{"compound": "La2InFeO6", "space_group": "R-3", "method": "DFT-PBEsol", "formation enthalpy [eV/atom]": -2.49}
{"compound": "HgGaSSe", "space_group": "P-6m2", "method": "r²SCAN+D3(BJ)", "formation enthalpy [eV/atom]": -0.31}
{"compound": "Li₄BaN₂", "space_group": "I4₁/amd", "method": "DFT-PBE", "remark": "doubtful: it includes the strain energy of another functional's geometry", "formation enthalpy [eV/atom]": -0.42}
{"compound": "TiMoCo₄", "space_group": "F4̄3m", "method": "DFT-r2SCAN", "formation enthalpy [eV/atom]": 0.07}
{"compound": "ordered Sn₀.₂Si₀.₈C", "space_group": "P3m1", "method": "DFT-PBE", "formation enthalpy [eV/atom]": 0.08}
{"compound": "Sc2Ni2Sn", "space_group": "P4/mbm", "method": "DFT-PBE", "formation enthalpy [eV/atom]": -0.61}
{"compound": "NbPtS₂Se₂", "space_group": "C2/m", "method": "DFT (LDA)", "formation enthalpy [eV/atom]": -0.66}
{"compound": "Zn₈S₃Se₃Te₂", "space_group": "P3m1", "method": "r²SCAN+D3(BJ)-ATM", "formation enthalpy [eV/atom]": -0.78}
{"compound": "CaLaNi₂S₆", "space_group": "Fm3̄m", "method": "DFT-PBEsol", "formation enthalpy [eV/atom]": -0.92}
{"compound": "AuGaSeTe", "space_group": "I2₁2₁2₁", "method": "DFT-r2SCAN", "formation enthalpy [eV/atom]": -0.31}
{"compound": "Cs3BiSbBr9", "space_group": "P3m1", "method": "PET-OMat-S (machine-learned potential)", "formation enthalpy [eV/atom]": -1.38}
{"compound": "TiNbCuAl₅", "space_group": "P4/mmm", "method": "DFT-r2SCAN", "formation enthalpy [eV/atom]": -0.30}
{"compound": "Rh6PbGe", "space_group": "P-6m2", "method": "SevenNet-0 (machine-learned potential)", "formation enthalpy [eV/atom]": -0.07}
{"compound": "ordered AlP₀.₈₇₅As₀.₁₂₅", "space_group": "R3", "method": "MACE-MPA-0 (machine-learned potential)", "formation enthalpy [eV/atom]": -0.44}
{"compound": "Nb₄FeS₈", "space_group": "F4̄3m", "method": "PET-OMat-S (machine-learned potential)", "formation enthalpy [eV/atom]": -0.90}
{"compound": "Nb₂ZrN₃", "space_group": "I4/mmm", "method": "PET-OMat-S (machine-learned potential)", "formation enthalpy [eV/atom]": -1.24}
{"compound": "ordered Ta₀.₅Nb₀.₅N", "space_group": "P6̄m2", "system": "P6̄m2 atomic arrangement with 25% mixed pairs", "method": "DFT-PBEsol", "formation enthalpy [eV/atom]": -1.32}
{"compound": "Mg₃Zn₃STe₅", "space_group": "P3m1", "method": "DFT-PBEsol", "formation enthalpy [eV/atom]": -0.67}
{"compound": "HfTiN₂Cl₂", "space_group": "Pmm2", "method": "DFT (LDA)", "formation enthalpy [eV/atom]": -2.19}
{"compound": "Y₂ScAlN₄", "space_group": "R3m", "method": "PET-MAD-S 1.6 (machine-learned potential)", "formation enthalpy [eV/atom]": -1.76}
{"compound": "VMoTe4", "space_group": "P-6m2", "method": "rev-vdW-DF2", "formation enthalpy [eV/atom]": -0.28}
{"compound": "BaS", "space_group": "P6₃/mmc", "system": "hexagonal wurtzite as starting point", "observed": "BaS (Fm-3m): formation enthalpy -460 kJ/mol (298 K)", "method": "DFT-r2SCAN", "formation enthalpy [eV/atom]": -2.31}
{"compound": "HgCdSTe", "space_group": "P3m1", "method": "DFT (LDA)", "formation enthalpy [eV/atom]": -0.29}
{"compound": "TaSbO₅", "space_group": "I4mm", "method": "DFT-r2SCAN", "formation enthalpy [eV/atom]": -2.05}
{"compound": "Zn₃GaPAs₂", "space_group": "P6̄m2", "method": "DFT-r2SCAN", "formation enthalpy [eV/atom]": -0.05}
{"compound": "MgCrO₂", "space_group": "R3̄m", "method": "DFT (LDA)", "remark": "not the ground state; doubtful: it includes the strain energy of another functional's geometry", "formation enthalpy [eV/atom]": -2.13}
{"compound": "GaH2F", "space_group": "P4/mmm", "method": "DFT-PBE", "formation enthalpy [eV/atom]": -0.67}
{"compound": "HfZr2WF12", "space_group": "R-3m", "method": "DFT-PBEsol", "formation enthalpy [eV/atom]": -2.94}
{"compound": "33R-SiC", "observed": "SiC (β, cubic, F-43m): formation enthalpy -65.3 kJ/mol (298 K)", "method": "PET-MAD-S 1.6 (machine-learned potential)", "formation enthalpy [eV/atom]": -0.34}
{"compound": "TiSn₂SiO₈", "space_group": "P1̄", "method": "DFT-PBEsol", "formation enthalpy [eV/atom]": -2.31}
{"compound": "In₂GaAlSe₆", "space_group": "Cm", "method": "DFT-PBEsol", "formation enthalpy [eV/atom]": -0.56}
{"compound": "Ag₂Cu₃NiSn₂", "space_group": "Pm", "method": "DFT-PBE", "formation enthalpy [eV/atom]": 0.03}